Calculated properties

According to HSE06, La2PtO2 (P-3m1) has a calculated E$_g$^dir of 2.02 eV, a D$_{calc}$ of 8.33 g/cc and a decomposition energy ΔE$_d$ (compound minus competing phases) of 107 meV/atom. At the r²SCAN+U+rVV10 level, NiInCl$_3$ (Pm$\bar{3}$m) shows a calculated band-gap energy of 1.41 eV. At the r2SCAN level, Be$_3$Sc$_2$O$_3$(BO$_3$)$_2$ (R3) shows a rigidity modulus of 72 GPa and an elastic modulus (E) of 189 GPa. At the r²SCAN+U level, RbCuMnF$_6$ (I$\bar{4}$m2) shows a D$_{calc}$ of 4.00 g/cc and a decomposition energy ΔE$_d$ (compound minus competing phases) of 38 meV/atom. According to r²SCAN+U+rVV10, ScTi4Cl10 (P1) has a D$_{calc}$ of 2.88 g/cc and a decomposition energy ΔE$_d$ (compound minus competing phases) of 29 meV/atom. At the r2SCAN level, Mn$_2$CoPd (Fm$\bar{3}$m) shows a total magnetic moment per atom of 2.32 μB per atom. At the r2SCAN level, CoNiSi (Pnma) shows a rigidity modulus of 91.7 GPa and an elastic modulus (E) of 240 GPa. According to r2SCAN, CuPd$_4$O$_5$ (Pm) has a V/N of 12.2 Å^3/atom.